TiVAl₂ in #139
functional: HISS
remark: without LO-TO splitting
highest phonon wavenumber at q = 0 (without LO–TO splitting): 334 cm^-1

ordered Ga₀.₇₅Al₀.₂₅N in #121
functional: PBEsol
remark: without LO-TO splitting
highest phonon wavenumber at q = 0 (without LO–TO splitting): 701 cm^-1

WRu₂Ni in #123
functional: PBEsol
remark: without LO-TO splitting
highest phonon wavenumber at q = 0 (without LO–TO splitting): 234 cm^-1

RbNaCdSnS4 in I-4
functional: PBEsol
remark: without LO-TO splitting
highest phonon wavenumber at q = 0 (without LO–TO splitting): 347 cm^-1